Within optB86b-vdW on r2SCAN geometries, Nb migration by the vacancy mechanism in RuAl (Pm-3m) (starting from Nb on Ru's site and a vacancy of Ru, whose lowest pair has Nb moved to Al's site) (remark: the same calculation in r2SCAN missed its lab check; an upper bound) is found to have a diffusion activation energy at constant vacancy concentration of 2.14 eV. Tc on Zr's site in monoclinic ZrO2 (P21/c) (net spin 1 μB at charge -2 and 2 μB at charge -3) was studied in DD-r2SCAN (remark: the spin is unsure; one charge is never the lowest (negative U)), where its configuration coordinate displacement ΔQ for the -2/-3 transition equals 9.42 amu^½ Å and its maximum atomic displacement between charge states -2 and -3 equals 0.89 Å. An In atom (bonded to 6 O at 2.08 to 2.41 Å) in amorphous oxide of In and Ga in the atomic ratio 2:1 (undefected host, quenched structure no. 3) was studied in LAK on r2SCAN geometries (remark: such values missed their lab check, which had only other elements; a learned potential made the glass), where its ¹¹⁵In C_Q equals 310 MHz. Si on the Hf site complexed with N substituting for O in hafnium(IV) silicate (HfSiO$_{4}$) (I4$_{1}$/amd, tetragonal) (ground-state configuration in each charge state) was studied in r2SCAN (remark: not checked against measurements), where its relaxation volume ΔV$_{rel}$ of the -1 charge state, Fermi energy at the valence band edge equals -4.6 Å^3, its V$_{rel}$ (q = -1, E$_{F}$ = CBM) equals -8.6 Å^3, its change in formation energy per unit tensile biaxial strain in the (001) plane for charge state -1 with the Fermi level at the valence band maximum equals 250 meV/%, its rate of change of the formation energy with uniaxial-stress tensile strain along [100], q = -1, Fermi energy at the valence band edge, lowest value over orientations equals 68 meV/% and its max. dE_f/dε over orientations (uniaxial stress ∥ [100], tensile ε > 0, q = -1, E$_{F}$ = E$_{VBM}$) equals 169 meV/%. the gas-phase silylation WO2Cl2 + SiH2Cl2 → WO2(SiHCl2)Cl + HCl was studied in r2SCAN-D4//ωB97X-D3(BJ) (remark: not checked against measurements), where its enthalpy of the singlet transition state relative to the separated reactants at 298 K equals 161.2 kJ mol⁻¹. A Zn atom (bonded to 3 O; to 4 O without the defect; 1.70 Å from the defect) at an O vacancy with one H 2.3 Å away (charge -1; as H on metal; the missing O was bonded to 1 Ga and 3 Zn; the metals nearest to the vacant site are Ga at 1.5 Å, Zn at 1.7 Å, Zn at 1.7 Å, Zn at 2.6 Å and In at 3.4 Å) in a-InGaZnO (In:Ga:Zn = 1:3:6) was studied in r2SCAN (remark: not checked against measurements; a learned potential made the glass; metals trap two of the electrons, and in HSE06 such forms are almost never as stable as charge +1; without the cell's charged background, about 0.2 eV higher per unit of positive charge; with the core hole its sign may differ), where its ΔE$_{B}$(Zn 1s, initial state) with respect to the pristine-film Zn average equals 0.89 eV and its change in the atom's initial-state Zn 1s binding energy on introducing the defect equals 0.66 eV. The reaction H(g) + NH2* → NH* + H2(g) (abstraction by a radical) at a surface C atom on otherwise H-covered diamond(111) (a neighbouring C bears H, 0.88 nm² cell) was studied in r2SCAN+rVV10 (remark: not checked against measurements), where its adsorption energy of the reactant before it reacts (negative values mean binding) equals -0.14 eV, its overall reaction energy, from separated reactants to separated products equals -0.31 eV, its reaction energy excluding product desorption (separated reactants to adsorbed products) equals -0.37 eV and its ΔE$_{des}$ of the gaseous product equals 0.06 eV. Within r2SCAN+rVV10//rev-vdW-DF2, the reaction CCOH* → CCO* + H* on Al/Cu-terminated η2-CuAl(001) (axes b < c < a) (remark: the same calculation in rev-vdW-DF2 missed its lab check) is found to have an E$_{TS}$ − E$_{IS}$, with the adsorbed reactant as initial state of 0.77 eV. (Ca, Ti)-codoped w-GaN with Ca on 8.33% and Ti on 8.33% of cation sites ((0001) film, -2% biaxial strain, Ga$_{40}$Ca$_{4}$Ti$_{4}$N$_{48}$ SQS cell, homogeneous polarization switching via the h-BN-like structure) was studied in r2SCAN+rVV10, where its volume per cation at the transition state equals 22.92 Å^3, its c/a ratio at the transition state equals 1.655 and its theoretical E$_{g}$ (at the transition state) equals 2.09 eV. A Zn-site vacancy complexed with N substituting for O in zinc monoxide (ZnO) (μ$_{tot}$(q = +1) = 2 μB, μ$_{tot}$(q = 0) = 1 μB, q = +1 in a metastable atomic configuration) was studied in HISS (remark: one charge is never the lowest (negative U); this method missed its lab check), where its (0/1+) thermodynamic transition level above the valence band edge equals 2.42 eV and its donor ionization energy (0/1+) equals 1.04 eV. Within r2SCAN, an extra Cl atom in amorphous Ru70Ta30 (in one cell, at the highest saddle of the easiest endless path, with nearby atoms Ru 2.27, Ru 2.28, Ru 2.31, Ta 2.46, Ru 2.60, Ru 2.69, Ta 2.93 Å away) (remark: a learned potential made the glass) is found to have a partial charge on chlorine from Bader analysis of -0.67 e, an estimated partial volume per Cl atom of 15.8 Å^3 and a largest displacement magnitude among host atoms (on Ta) of 0.94 Å. Within r2SCAN, an O atom (bonded to 4 Zn; 3.88 Å from the defect) at an O vacancy (charge 0; the missing O was bonded to 1 In and 3 Zn; nearest metals Zn at 1.6 Å, Zn at 2.1 Å, Zn at 2.3 Å, In at 2.6 Å and Zn at 3.3 Å) in amorphous oxide of In and Zn in the atomic ratio 1:5 (remark: not checked against measurements; a learned potential made the glass; with the core hole its sign may differ) is found to have a ΔE$_{B}$(O 1s, initial state) with respect to the pristine-film O average of 0.16 eV and a change in the atom's initial-state O 1s binding energy on introducing the defect of 0.19 eV.